r2SCAN+rVV10 run on orthorhombic Y5Rh2Te2 (Cmce) finished: total spin magnetization with SOC = 0.91 μB per formula unit
r2SCAN run on rhombohedral Sr3MgPtO6 (R-3c) finished: K0 = 119 GPa
r2SCAN+rVV10 run on orthorhombic KLi2Br3 (Immm) finished: convex hull distance ΔE_hull = 17 meV/atom, energy of cohesion = 3.24 eV per atom, ρ_calc = 3.15 g cm⁻³
r2SCAN run on HfWSi (Pnma) finished: ε″ (interband, 0.5 eV) = 70, ε″ (interband, 0.75 eV) = 42, ε″ (interband, 1 eV) = 30, ε″ (interband, 1.25 eV) = 27, ε″ (interband, 1.5 eV) = 22, ε″ (interband, 2 eV) = 20